DFT results

Task: estimate the PBEsol result for tetragonal nickel(II) oxide (P4₂/mnm).
Answer: calculated density 5.734 g cm⁻³, average distance from each atom to its closest neighbor 1.874 Å, a-axis lattice constant 5.528 Å, c-axis lattice parameter 2.831 Å and ⟨dNN⟩ (Ni site, 4-fold coordination) 1.894 Å
When NiO (bunsenite, Fm-3m) is measured, the density is 6.898 g/cm³.

Task: estimate the Stillinger-Weber (force field) result for a two-dimensional structure of WSSe (biaxial strain ε∥ = +1.6%) (remark: without LO-TO splitting).
Answer: top zone-centre optical mode 483 cm-1